According to r²SCAN, a self-supporting film (orientation (100), thickness 0.69 nm) of AsNb in I4₁md, tetragonal (4-atomic-layer slab, ordered O adsorption on the top side at a coverage of 2.4 × 10¹⁴ atoms/cm²) has a z(O) − z(highest film atom) of 0.75 Å and a shortest O(ads)–Nb interatomic distance of 2.07 Å.